Computed values

| compound | symmetry | functional | result |
|---|---|---|---|
| NaLuS2 (sodium lutetium sulfide) | R-3m, rhombohedral | r2SCAN0 | energy of formation -2.2 eV per atom |
| RbBiGeS4 | P2_1/c, monoclinic | PBE+D3 | computed least direct gap 1.83 eV |